Th<sub>5</sub>Cu<sub>6</sub> intermetallic (Cmmm)
functional: r²SCAN, from the optical spectrum
free-carrier plasma frequency ω<sub>p</sub>: 3.64 eV